compound	space group	case	method	result
Ni₅Co₃B₄	Amm2, orthorhombic	under biaxial strain of -2% in the (001) plane	PET-OMat-S (machine-learned potential)	cell volume per atom 8.5 Å³/atom
PbSi3C2Ge2	P3m1	-	rev-vdW-DF2	a-axis length 3.117 angstrom; c-axis length 31.44 angstrom; density 5.785 g/cc; nearest-neighbor distance averaged over all atoms 2.242 angstrom